With r2SCAN meta-GGA, we obtain for an extra Ni atom in amorphous Si4O5N2 (charge 0, mean over cells) (remark: a learned potential made the glass; a saddle is unconfirmed) a Bader charge of Ni (at the transition state of migration) of -0.03 e, a net spin moment (at the transition state of migration) of 0.0 μB, a distance from Ni to its nearest atom (at the transition state of migration) of 1.93 Å and a strain energy of the glass (at the transition state of migration) of 1.75 eV.

Calculations on interstitial Ni in amorphous AlN (charge +3 e, most stable site in each amorphous cell, cell-averaged) with r2SCAN meta-GGA (remark: a learned potential made the glass; charge or spin leaves the guest in some cells) yield a Bader charge of Ni of 0.83 e and a net spin moment of 1 μB.

With r2SCAN meta-GGA, we obtain for interstitial Ni in amorphous Al₃O₃N (q = 0, mean over supercells) (remark: a learned potential made the glass) a Bader charge of Ni (at the transition state of migration) of -0.06 e, a net spin moment (at the transition state of migration) of 0.0 μB, a distance from Ni to its nearest atom (at the transition state of migration) of 1.90 Å and a strain energy of the glass (at the transition state of migration) of 1.77 eV.

Calculations on an extra Ni atom in amorphous silicon oxycarbide with 9% C and no H (charge 0, mean over cells' lowest sites) with r2SCAN meta-GGA (remark: the glass is a bond-switching model) yield a Bader charge of Ni of 0.20 e and a net spin moment of 0.0 μB.

With r2SCAN meta-GGA, we obtain for vacancy-mediated nickel diffusion in Mo₃Si (Pm3̄n, No. 223) (on the Mo sublattice, in a pair with one Mo vacancy) a Bader charge of Ni (at the transition state) of -0.53 e, a magnetic moment of Ni (at the transition state) of 0 μB, a relaxation volume (at the transition state) of -7.2 Å³, a shortest Ni-Si distance (at the transition state) of 2.37 Å and a shortest Ni-Mo distance (at the transition state) of 2.45 Å.

Calculations on a Ni atom (in C3NiO3; bonded to 3 C, and to O of the surface) of the adsorbed product of the step Ni(CO)4 → Ni(CO)3* + CO on surface-hydroxylated m-HfO₂(1̄11) (2.3 OH_t and 2.3 OH_br per nm²) (surface coverage 0.76 nm⁻²) with r2SCAN on r2SCAN+rVV10 geometries (remark: the product may have lower forms) yield a Bader charge of Ni (ground state) of 0.53 e, a Bader charge of Ni (with the core hole, counting its charge) of 0.65 e and an adsorbate's gain of Bader electrons with the core hole (which overstates the charge transfer) of 0.19.

With r2SCAN meta-GGA, we obtain for vacancy-mediated nickel diffusion in CNb (Fm3̄m, No. 225) (on the Nb sublattice, in a pair with one Nb vacancy) a Bader charge of Ni (at the transition state) of 0.40 e, a magnetic moment of Ni (at the transition state) of 0 μB, a relaxation volume (at the transition state) of 2.6 Å³ and a shortest Ni-C distance (at the transition state) of 1.89 Å.

With r2SCAN meta-GGA, we obtain for vacancy-mediated nickel diffusion in AlRh (Pm3̄m, No. 221) (on the Rh sublattice, in a pair with one Rh vacancy) a Bader charge of Ni (at the transition state) of -1.38 e, a magnetic moment of Ni (at the transition state) of 0 μB, a relaxation volume (at the transition state) of 0.0 Å³, a shortest Ni-Al distance (at the transition state) of 2.51 Å and a shortest Ni-Rh distance (at the transition state) of 2.92 Å.

Calculations on an added Ni atom in HfN (Fm3̄m, No. 225) (on a N site, having kicked out the N atom) with r2SCAN meta-GGA yield a Bader charge of Ni of -1.42 e, a magnetic moment of Ni of 0 μB, a relaxation volume of 20.5 Å³, a shortest Ni-N distance of 1.80 Å and a shortest Ni-Hf distance of 2.33 Å.